Computed values

first intermediate in the aqueous cleavage of the Sn-O bond of Sn(OH)-OSnOH (a cluster model of SnO) by H2O2 (keeping its O-O bond), 3 further explicit waters, etchant at 1 mol/L, a path on which the metal first binds the new group; at this point: with the bond whole and a new group other than water on the metal by B3LYP-D4/C-PCM → distance between the central Sn and the leaving O 2.220 angstrom
gaseous Sn(OH)(iPr-amd)⁺, doublet, cation of: (N,N'-diisopropylacetamidinato)(hydroxo)tin by ωB97X-D3(BJ) → distance between Sn and O 1.974 angstrom, minimum Sn–N distance between central atom and ligand 2.332 angstrom, longest center-to-ligand Sn–N distance 2.344 angstrom, bond angle ∠(N–Sn–N) 55 °, θ_min(N–Sn–O) 84 °, maximum bond angle θ(N-Sn-O) 85 °